Relaxed structures from a DFT study of a Ge dangling bond (backed by two Si and one Ge) near the interface of SiO2 on relaxed Si0.75Ge0.25(001)

They can include metastable forms and reference structures, such as a clean host or a free molecule. Learned potentials proposed many of the starting structures, and made any amorphous part.

A reaction's end (ClGe24H4O72Si112, net moment 1 μB), relaxed in HSE06:
213
Lattice="10.9898 0 0 0 10.9898 0 0.0872 0.6446 30.3031" pbc="T T T"
H 2.73 8.339 0.054
O 10.627 5.259 0.16
O 10.912 0.348 0.343
O 5.296 9.114 0.439
O 3.522 10.938 0.41
Ge 6.612 1.198 0.551
Ge 1.725 7.313 0.564
Si 4.694 4.713 0.727
Si 0.956 1.518 0.829
Si 6.573 6.261 0.755
Si 9.865 10.177 0.828
Si 9.504 4.366 0.915
Si 5.772 8.23 1.74
Si 2.739 0.399 1.811
Si 5.596 2.902 1.941
Si 2.877 5.698 1.908
Si 0.116 8.487 1.952
Si 8.203 0.206 2.071
Si 10.836 2.963 2.188
Si 8.21 5.658 2.284
Si 4.212 7.105 3.244
Si 1.545 9.825 3.247
Si 4.149 1.612 3.272
Si 1.451 4.329 3.275
Si 9.69 7.146 3.339
Si 6.944 9.663 3.287
Si 9.533 1.554 3.488
Si 6.926 4.147 3.474
Ge 5.504 0.115 4.605
Si 2.865 8.459 4.648
Ge 0.07 0.138 4.671
Si 2.806 2.967 4.665
Ge 5.506 5.645 4.683
Ge 0.058 5.692 4.675
Si 8.341 8.451 4.734
Si 8.278 2.906 4.887
Ge 6.874 1.482 6.135
Ge 1.445 1.579 6.071
Si 4.135 4.294 6.103
Si 9.683 4.318 6.12
Ge 6.95 7.038 6.08
Ge 1.467 7.094 6.067
Si 4.165 9.786 6.079
Si 9.687 9.786 6.12
Si 2.819 0.168 7.449
Si 5.543 8.436 7.433
Si 0.053 2.947 7.454
Si 5.506 2.921 7.467
Si 2.801 5.676 7.461
Si 8.317 5.664 7.481
Si 0.059 8.431 7.478
Si 8.319 11.136 7.484
Si 4.149 1.558 8.82
Si 9.67 1.574 8.797
Si 1.434 4.29 8.797
Si 6.939 4.266 8.801
Si 4.171 7.07 8.787
Si 9.659 7.061 8.821
Si 1.46 9.785 8.816
Si 6.933 9.766 8.8
Si 2.802 2.946 10.157
Si 8.325 2.927 10.171
Ge 0.031 5.637 10.18
Ge 5.532 5.659 10.154
Si 2.834 8.425 10.182
Si 8.288 8.432 10.165
Ge 0.062 11.176 10.177
Ge 5.551 11.152 10.183
Si 4.136 4.293 11.537
Si 9.636 9.795 11.517
Ge 1.471 1.594 11.607
Ge 6.961 1.576 11.598
Si 9.654 4.261 11.589
Ge 1.452 7.026 11.573
Ge 6.926 7.056 11.582
Si 4.185 9.771 11.581
Si 10.977 8.418 12.837
Si 5.528 3 12.896
Si 8.302 5.641 12.931
Si 2.872 11.166 12.945
Si 0.06 2.962 12.989
Si 2.804 5.601 12.972
Si 5.518 8.411 12.978
Si 8.348 11.143 12.955
Si 1.386 9.763 14.12
Si 9.684 7.009 14.235
Si 4.272 1.595 14.275
Si 9.696 1.57 14.31
Si 6.851 4.379 14.29
Si 4.106 7.024 14.314
Si 7.005 9.718 14.28
Si 1.47 4.246 14.409
Si 8.253 2.982 15.53
Si 2.656 8.406 15.541
Ge 0.108 11.116 15.629
Ge 5.702 11.16 15.623
Si 2.85 2.814 15.732
Ge 0.129 5.778 15.73
Si 8.352 8.327 15.651
Ge 5.522 5.785 15.784
Ge 3.767 10.14 16.664
Si 2.047 0.814 16.837
Ge 9.259 4.693 16.804
Si 10.112 9.326 16.838
Si 7.122 1.578 16.977
Si 0.89 7.714 16.965
Si 4.229 4.224 17.056
Si 6.863 7.285 17.178
O 8.375 0.977 17.937
H 9.68 1.958 17.953
O 6.226 8.522 18.09
H 3.94 9.722 18.111
Si 5.493 2.62 18.245
Cl 10.746 2.684 18.197
O 3.348 5.093 18.18
O 7.347 6.357 18.427
O 9.675 9.737 18.388
O 1.944 0.653 18.507
O 1.109 7.569 18.61
O 4.44 1.433 18.663
Si 8.627 5.523 18.94
Si 8.794 10.885 19.095
O 0.942 5.084 19.289
Si 3.006 1.479 19.405
O 2.418 2.962 19.363
Si 2.447 4.541 19.409
O 9.782 6.542 19.456
O 6.07 3.172 19.65
Si 6.367 9.087 19.603
Si 0.392 6.558 19.653
O 7.399 10.326 19.657
O 9.665 0.629 20.25
O 8.088 4.694 20.233
O 4.927 9.605 20.153
Si 6.631 4.196 20.74
O 6.91 8.017 20.708
O 3.224 1.055 20.935
O 3.004 4.931 20.86
O 5.56 5.392 20.907
O 3.808 7.386 20.92
O 0.765 6.87 21.188
Si 4.133 5.896 21.446
Si 4.17 8.882 21.397
Si 10.308 11.326 21.712
O 0.902 0.589 21.89
O 2.847 9.671 21.861
O 10.105 9.753 21.962
O 6.796 3.397 22.122
Si 2.467 11.234 22.1
Si 6.728 8.079 22.322
O 5.269 8.748 22.603
Si 0.43 6.628 22.744
O 9.505 1.176 22.825
O 6.867 6.602 22.937
O 7.858 8.981 23.009
O 10.923 5.141 23.149
O 4.035 5.86 23.05
O 10.108 7.477 23.101
Si 9.455 8.924 23.168
O 2.995 0.629 23.575
Si 6.38 3.081 23.644
O 1.735 6.991 23.638
O 5.034 2.215 23.744
Si 9.093 1.845 24.235
O 7.527 2.165 24.282
Si 3.08 6.339 24.266
O 9.923 3.191 24.431
O 6.217 4.495 24.421
Si 7.037 5.893 24.381
Si 10.03 4.782 24.456
O 8.589 5.506 24.535
Si 3.954 1.404 24.623
O 9.788 9.47 24.615
O 2.757 5.054 25.168
O 3.87 7.415 25.174
O 3.054 2.476 25.412
O 9.388 0.891 25.491
O 6.469 6.941 25.488
O 4.647 11.436 25.741
O 10.809 5.216 25.795
Si 10.032 10.456 25.826
O 0.641 10.587 26.011
Si 3.156 3.879 26.183
Si 5.119 7.529 26.204
O 5.22 9.07 26.684
O 4.6 4.093 26.87
Si 4.483 10.471 27.046
O 9.371 9.84 27.166
O 2.899 10.259 27.293
O 2.156 3.861 27.422
Si 10.564 5.13 27.378
Si 1.412 10.834 27.409
O 4.879 6.62 27.519
O 1.314 1.408 27.731
O 9.073 5.649 27.741
O 10.704 3.602 27.941
Si 5.139 5.097 28.012
O 6.702 4.715 28.148
O 0.665 6.129 28.056
Si 1.159 2.918 28.238
O 0.615 10.008 28.547
O 5.052 11.083 28.452
Si 10.048 9.526 28.595
Si 7.946 5.433 28.87
O 10.093 7.975 28.982
Si 0.31 6.965 29.4
O 4.434 4.945 29.461
O 7.378 6.809 29.547
H 7.419 2.377 29.625
O 9.238 10.302 29.748
O 1.535 2.967 29.799
O 8.562 4.48 30.044
Si 5.072 11.211 30.092

A reaction's end (ClGe24H4O72Si112, net moment 1 μB), relaxed in HSE06:
213
Lattice="10.9898 0 0 0 10.9898 0 0.0872 0.6446 30.3031" pbc="T T T"
H 2.729 8.345 0.034
O 10.641 5.246 0.148
O 10.911 0.356 0.338
O 5.291 9.127 0.446
O 3.52 10.955 0.406
Ge 6.615 1.208 0.546
Ge 1.727 7.321 0.552
Si 4.697 4.717 0.733
Si 0.953 1.526 0.829
Si 6.571 6.272 0.75
Si 9.864 10.186 0.827
Si 9.504 4.374 0.905
Si 5.775 8.241 1.74
Si 2.742 0.413 1.808
Si 5.607 2.912 1.943
Si 2.882 5.712 1.903
Si 0.124 8.5 1.944
Si 8.207 0.22 2.07
Si 10.837 2.975 2.184
Si 8.218 5.675 2.272
Si 4.218 7.117 3.241
Si 1.554 9.837 3.241
Si 4.157 1.625 3.268
Si 1.458 4.341 3.266
Si 9.699 7.161 3.33
Si 6.952 9.675 3.283
Si 9.541 1.566 3.487
Si 6.942 4.163 3.47
Ge 5.516 0.13 4.598
Si 2.878 8.476 4.643
Ge 0.084 0.154 4.665
Si 2.819 2.985 4.658
Ge 0.072 5.71 4.662
Ge 5.521 5.661 4.677
Si 8.355 8.468 4.728
Si 8.295 2.925 4.886
Ge 6.888 1.499 6.125
Ge 1.462 1.596 6.064
Si 4.149 4.311 6.096
Si 9.707 4.338 6.113
Ge 1.48 7.111 6.058
Ge 6.966 7.056 6.074
Si 4.182 9.804 6.072
Si 9.703 9.803 6.112
Si 2.842 0.189 7.441
Si 0.08 2.971 7.448
Si 5.563 8.459 7.427
Si 8.336 0.168 7.474
Si 5.525 2.941 7.457
Si 2.818 5.696 7.451
Si 8.343 5.686 7.469
Si 0.079 8.452 7.469
Si 4.172 1.579 8.815
Si 9.691 1.599 8.78
Si 1.463 4.311 8.798
Si 6.969 4.284 8.78
Si 4.187 7.093 8.773
Si 9.681 7.085 8.813
Si 1.482 9.806 8.803
Si 6.955 9.79 8.796
Ge 5.567 5.683 10.119
Ge 0.089 0.219 10.153
Si 2.842 2.973 10.161
Si 8.35 2.95 10.159
Ge 0.052 5.661 10.17
Si 2.853 8.447 10.172
Si 8.317 8.462 10.16
Ge 5.577 11.18 10.18
Si 4.206 4.32 11.524
Si 9.674 9.834 11.501
Ge 1.49 1.623 11.592
Ge 6.996 1.602 11.596
Si 9.675 4.286 11.58
Ge 1.473 7.046 11.564
Ge 6.947 7.075 11.556
Si 4.208 9.795 11.568
Si 11.002 8.448 12.823
Si 5.586 3.029 12.915
Si 2.852 5.624 12.934
Si 8.31 5.66 12.915
Si 2.888 11.192 12.924
Si 8.39 11.176 12.949
Si 0.08 2.99 12.982
Si 5.547 8.428 12.956
Si 1.412 9.788 14.109
Si 4.29 1.62 14.249
Si 9.682 7.053 14.19
Si 7.034 9.741 14.249
Si 9.73 1.605 14.324
Si 6.899 4.415 14.335
Si 4.121 7.057 14.289
Si 1.538 4.266 14.357
Ge 0.407 6.051 15.467
Si 2.694 8.45 15.533
Si 8.255 2.957 15.582
Si 8.386 8.38 15.636
Ge 0.156 11.153 15.619
Ge 5.707 11.171 15.566
Si 2.883 2.834 15.725
Ge 5.497 5.813 15.774
Ge 3.821 10.166 16.644
H 10.422 5.049 16.695
Si 2.099 0.833 16.83
Si 10.155 9.379 16.833
Si 7.073 1.534 16.956
Si 0.962 7.811 16.982
Si 4.22 4.253 17.08
Si 6.907 7.261 17.12
Ge 9.435 3.99 17.385
O 8.218 0.865 17.932
Cl 10.784 2.474 18.087
O 7.524 6.155 18.139
O 6.296 8.4 18.143
H 4.042 9.761 18.089
Si 5.521 2.661 18.242
O 3.298 5.093 18.192
O 9.738 9.781 18.381
O 2 0.665 18.5
O 1.115 7.582 18.623
O 4.483 1.505 18.761
Si 8.639 5.459 19.064
Si 8.794 10.889 19.085
O 0.87 5.085 19.256
Si 3.02 1.5 19.438
O 2.396 2.964 19.407
Si 2.373 4.539 19.405
O 9.763 6.569 19.418
O 6.263 3.237 19.564
Si 0.371 6.573 19.645
Si 6.415 9.012 19.639
O 7.486 10.202 19.733
O 4.969 9.561 20.151
O 9.641 0.649 20.255
O 8.015 4.91 20.448
O 6.892 7.897 20.728
Si 6.584 4.226 20.779
O 2.871 4.963 20.871
O 5.43 5.338 20.874
O 3.758 7.383 20.901
O 3.204 1.057 20.967
O 0.717 6.863 21.189
Si 4.036 5.891 21.44
Si 4.167 8.864 21.383
Si 10.273 11.308 21.709
O 2.852 9.663 21.845
O 0.873 0.54 21.892
O 10.039 9.736 21.952
O 6.694 3.37 22.127
Si 2.44 11.213 22.11
Si 6.697 8.002 22.339
O 5.246 8.695 22.6
Si 0.392 6.61 22.747
O 9.492 1.157 22.839
O 3.987 5.853 23.044
O 6.807 6.526 22.954
O 7.817 8.912 23.03
O 10.877 5.124 23.143
O 10.082 7.466 23.12
Si 9.416 8.907 23.171
O 2.947 0.594 23.596
O 1.694 6.967 23.645
Si 6.33 3.046 23.66
O 4.992 2.174 23.758
Si 9.066 1.826 24.242
O 7.497 2.138 24.268
Si 3.044 6.322 24.271
O 9.891 3.175 24.442
Si 6.995 5.849 24.41
O 6.178 4.449 24.458
Si 9.997 4.765 24.461
Si 3.912 1.37 24.638
O 8.551 5.479 24.557
O 9.751 9.478 24.609
O 2.745 5.028 25.168
O 3.833 7.401 25.178
O 3.023 2.449 25.432
O 9.355 0.884 25.509
O 6.428 6.91 25.503
O 4.619 11.407 25.748
O 10.79 5.208 25.789
Si 10.003 10.446 25.832
O 0.613 10.575 26.017
Si 3.137 3.858 26.191
Si 5.079 7.507 26.214
O 5.183 9.046 26.701
O 4.579 4.064 26.887
Si 4.457 10.454 27.059
O 9.348 9.821 27.171
O 2.871 10.259 27.312
O 2.128 3.861 27.421
Si 10.547 5.138 27.374
Si 1.383 10.833 27.414
O 4.831 6.596 27.525
O 1.274 1.409 27.73
O 9.057 5.66 27.733
O 10.681 3.614 27.951
Si 5.118 5.079 28.02
O 0.648 6.146 28.038
O 6.687 4.72 28.144
Si 1.133 2.919 28.24
O 5.041 11.074 28.454
Si 10.025 9.521 28.603
O 0.59 10.005 28.554
Si 7.931 5.442 28.864
O 10.075 7.973 29.004
Si 0.306 6.968 29.394
O 4.428 4.926 29.475
O 7.363 6.821 29.536
H 7.421 2.385 29.619
O 1.528 2.97 29.795
O 9.221 10.309 29.754
O 8.552 4.495 30.039
Si 5.069 11.22 30.092

A reaction's end (ClGe24H3O72Si112), relaxed in HSE06:
212
Lattice="10.9898 0 0 0 10.9898 0 0.0872 0.6446 30.3031" pbc="T T T"
H 2.722 8.342 0.055
O 10.608 5.279 0.161
O 10.905 0.35 0.339
O 5.292 9.114 0.439
O 3.516 10.937 0.411
Ge 6.604 1.201 0.552
Ge 1.715 7.316 0.56
Si 4.688 4.714 0.726
Si 0.95 1.52 0.824
Si 6.569 6.261 0.75
Si 9.858 10.178 0.822
Si 9.497 4.37 0.914
Si 5.767 8.229 1.739
Si 2.731 0.4 1.809
Si 5.587 2.904 1.943
Si 2.869 5.701 1.904
Si 0.107 8.489 1.95
Si 8.196 0.208 2.067
Si 10.832 2.966 2.184
Si 8.2 5.657 2.286
Si 4.203 7.108 3.241
Si 1.536 9.827 3.246
Si 4.14 1.613 3.272
Si 1.444 4.332 3.274
Si 9.68 7.147 3.338
Si 6.937 9.666 3.285
Si 9.526 1.558 3.484
Si 6.917 4.15 3.478
Ge 5.495 0.115 4.605
Si 2.856 8.461 4.647
Ge 0.061 0.141 4.668
Si 2.797 2.969 4.664
Ge 5.495 5.648 4.683
Ge 0.048 5.692 4.675
Si 8.331 8.453 4.733
Si 8.271 2.907 4.887
Ge 6.865 1.485 6.134
Ge 1.435 1.581 6.071
Si 4.123 4.297 6.102
Si 9.675 4.318 6.125
Ge 6.939 7.042 6.08
Ge 1.456 7.097 6.065
Si 4.156 9.788 6.08
Si 9.677 9.79 6.117
Si 2.809 0.17 7.449
Si 5.533 8.438 7.437
Si 0.046 2.945 7.461
Si 5.495 2.924 7.465
Si 2.788 5.677 7.46
Si 8.305 5.667 7.481
Si 0.048 8.434 7.475
Si 8.309 11.139 7.483
Si 4.138 1.563 8.82
Si 9.659 1.57 8.803
Si 1.426 4.291 8.803
Si 6.926 4.269 8.8
Si 4.156 7.071 8.787
Si 9.647 7.066 8.819
Si 1.446 9.787 8.815
Si 6.924 9.773 8.802
Si 2.796 2.948 10.166
Si 8.314 2.933 10.169
Ge 11.004 5.639 10.177
Ge 5.515 5.659 10.155
Si 2.818 8.427 10.181
Si 8.278 8.436 10.168
Ge 0.048 11.168 10.187
Ge 5.542 11.162 10.182
Si 9.627 9.783 11.537
Ge 1.453 1.598 11.607
Ge 6.955 1.586 11.6
Si 4.134 4.293 11.555
Si 9.639 4.267 11.591
Ge 1.436 7.022 11.571
Ge 6.908 7.061 11.574
Si 4.172 9.779 11.57
Si 5.534 3.004 12.922
Si 8.276 5.647 12.926
Si 10.969 8.397 12.863
Si 2.858 11.17 12.934
Si 0.043 2.968 12.992
Si 2.782 5.602 12.974
Si 5.502 8.417 12.965
Si 8.339 11.155 12.956
Si 1.379 9.766 14.115
Si 4.254 1.595 14.269
Si 9.678 1.586 14.318
Si 6.847 4.4 14.321
Si 4.079 7.04 14.296
Si 9.65 6.993 14.255
Si 6.977 9.739 14.262
Si 1.442 4.256 14.42
Si 2.642 8.413 15.541
Si 8.241 2.988 15.569
Si 8.345 8.384 15.629
Ge 0.112 11.133 15.612
Ge 5.673 11.167 15.615
Si 2.84 2.818 15.725
Ge 0.074 5.749 15.77
Ge 5.464 5.81 15.781
Ge 3.754 10.142 16.673
Si 2.041 0.827 16.832
Si 10.124 9.354 16.832
Si 7.09 1.564 16.976
Si 0.878 7.709 16.958
Si 4.191 4.236 17.073
Ge 9.596 4.263 17.084
Si 6.871 7.287 17.121
O 8.267 0.908 17.921
Cl 10.838 2.66 17.874
O 7.498 6.197 18.145
O 6.287 8.443 18.142
H 3.965 9.723 18.116
Si 5.48 2.637 18.24
O 3.269 5.065 18.191
O 9.724 9.775 18.379
O 1.918 0.68 18.501
O 1.108 7.578 18.603
O 4.405 1.476 18.669
Si 8.691 5.474 18.945
Si 8.815 10.917 19.076
O 0.878 5.1 19.329
Si 2.977 1.49 19.421
Si 2.376 4.533 19.436
O 9.764 6.587 19.444
O 2.363 2.957 19.462
O 6.123 3.165 19.628
Si 6.43 9.053 19.638
Si 0.375 6.598 19.663
O 7.488 10.258 19.719
O 9.69 0.68 20.225
O 4.986 9.59 20.164
O 8.063 4.765 20.26
Si 6.619 4.203 20.737
O 6.929 7.942 20.721
O 3.229 1.021 20.933
O 2.946 4.963 20.874
O 5.517 5.372 20.866
O 3.81 7.388 20.899
O 0.743 6.935 21.192
Si 4.109 5.898 21.433
Si 4.195 8.873 21.392
Si 10.304 11.329 21.687
O 0.905 0.546 21.89
O 2.873 9.653 21.865
O 10.049 9.758 21.919
O 6.777 3.413 22.123
Si 2.472 11.211 22.103
Si 6.732 8.028 22.332
O 5.279 8.71 22.605
O 9.525 1.175 22.82
Si 0.443 6.664 22.751
O 6.854 6.549 22.941
O 4.048 5.859 23.041
O 7.849 8.934 23.03
O 10.93 5.175 23.14
O 10.142 7.519 23.155
Si 9.447 8.948 23.161
O 2.995 0.618 23.577
Si 6.382 3.071 23.646
O 1.761 7.003 23.631
O 5.037 2.205 23.745
Si 9.109 1.858 24.22
O 7.537 2.148 24.26
Si 3.097 6.338 24.26
O 9.924 3.215 24.387
Si 10.041 4.802 24.445
Si 7.042 5.875 24.398
O 6.235 4.471 24.453
O 8.601 5.523 24.547
Si 3.954 1.396 24.622
O 9.768 9.557 24.584
O 2.767 5.051 25.157
O 3.884 7.41 25.174
O 3.056 2.472 25.41
O 9.425 0.95 25.508
O 6.476 6.932 25.496
O 4.647 11.43 25.743
O 10.82 5.211 25.792
Si 10.041 10.497 25.821
O 0.653 10.588 26.008
Si 3.157 3.876 26.177
Si 5.128 7.525 26.209
O 5.229 9.067 26.689
O 4.598 4.09 26.871
Si 4.487 10.466 27.047
O 9.375 9.866 27.153
O 2.904 10.247 27.298
O 2.153 3.864 27.413
Si 10.565 5.123 27.374
Si 1.42 10.832 27.407
O 4.881 6.618 27.524
O 1.33 1.407 27.729
O 9.073 5.64 27.736
O 10.704 3.594 27.935
Si 5.137 5.093 28.014
O 6.699 4.71 28.15
O 0.662 6.12 28.059
Si 1.162 2.916 28.232
O 0.614 10.015 28.546
O 5.052 11.084 28.453
Si 10.047 9.535 28.581
Si 7.946 5.428 28.867
O 10.09 7.98 28.953
Si 0.3 6.97 29.392
O 4.43 4.939 29.461
O 7.38 6.806 29.544
H 7.406 2.382 29.624
O 9.234 10.302 29.741
O 1.533 2.968 29.795
O 8.561 4.476 30.042
Si 5.067 11.211 30.093
